Crystal, Symmetry, Functional, Remark, Net magnetic moment [μB per atom]
In2Si2O5, Fm-3m, r2SCAN, -, 0.0
LaTaO4, I41/a, r2SCAN, -, 0.0
CoNi2PtSi8, P4/mmm, r2SCAN, -, 0.0
Li5InTe3, P-3m1, r2SCAN+rVV10, -, 0.0
SrBe4O5, No. 31, r2SCAN, -, 0.0
VO2(IO3), No. 9, r2SCAN+D4, -, 0.0
GdCrAs30Te16Se32, No. 8, r2SCAN+rVV10, the magnetic order is undecided, 0.1
Fe3AlTe2, No. 194, r2SCAN, the magnetic order is undecided, 1.2
ThOs2P2, No. 154, r2SCAN+rVV10, -, 0.0
NaCaC3, No. 199, r2SCAN, -, 0.0
NaNbS6, Cc, r2SCAN+rVV10, -, 0.0
lanthanum gadolinium oxide, No. 156, r2SCAN, the magnetic order is undecided, 1.4